When an In atom (with a share of the trapped electrons; neighbours O at 2.13, 2.16 and 2.18 Å; nearest metal In at 2.80 Å; 3.43 Å from the defect) at interstitial H (charge -1; as a hydroxyl; nearest metals Zn at 2.2 Å, Ga at 2.4 Å, Ga at 2.6 Å, In at 2.7 Å and Ga at 3.1 Å) in amorphous InGaZnO4 (a-InGaZnO4) is calculated with r2SCAN (remark: such values missed their lab check, which had only other elements; a learned potential made the glass; the structure isn't a minimum in HSE06; metals trap two of the electrons, and in HSE06 such forms are almost never as stable as charge +1; includes a lasting rearrangement of the glass), the quadrupole coupling C_Q of ¹¹⁵In is -265 MHz and the field-gradient asymmetry η is 0.81.